MgMnSn (Pnma) by DFT (r2SCAN) => cell volume per atom 21.3 A^3/atom
Sc4Bi3As (Cmmm) by r²SCAN+rVV10 => cell volume per atom 25.1 A^3/atom
Rb3PO4·7H2O (P21) by DFT (r2SCAN) => cell volume per atom 10.7 A^3/atom
Pt6Cu5Al (Cmmm) by DFT (r2SCAN) => cell volume per atom 13.5 A^3/atom
FeMgSc<sub>3</sub> (Pmma) by DFT (r2SCAN) => cell volume per atom 21.3 A^3/atom
AlF<sub>6</sub>K<sub>2</sub>Rb (P2<sub>1</sub>/c) by DFT (r2SCAN) => cell volume per atom 16.4 A^3/atom
CoAm2(SO4)2(TeO3)2 (P-1) by r²SCAN+U => cell volume per atom 14.4 A^3/atom
Pd6CuGa (P4/mmm) by DFT (r2SCAN) => cell volume per atom 14.4 A^3/atom
BiMnRhO6 (P42nm) by r²SCAN+U => cell volume per atom 11.3 A^3/atom
Cs2NpTe3 (Cmcm) by r²SCAN+rVV10 => cell volume per atom 46.8 A^3/atom
Ge<sub>13</sub>Sb<sub>13</sub>Te<sub>32</sub> (P1) by r²SCAN+rVV10 => cell volume per atom 31.1 A^3/atom
Br<sub>3</sub>CuRb (I4/mmm) by r²SCAN+U+rVV10 => cell volume per atom 28.0 A^3/atom
Al<sub>4</sub>Co<sub>3</sub> (R-3m) by DFT (r2SCAN) => cell volume per atom 12.7 A^3/atom
Ag<sub>5</sub>Ca<sub>6</sub>Sn (Immm) by DFT (r2SCAN) => cell volume per atom 25.6 A^3/atom
AlCuIrPt (F-43m) by DFT (r2SCAN) => cell volume per atom 13.4 A^3/atom
PtRh<sub>2</sub> (P-3m1) by DFT (r2SCAN) => cell volume per atom 14.3 A^3/atom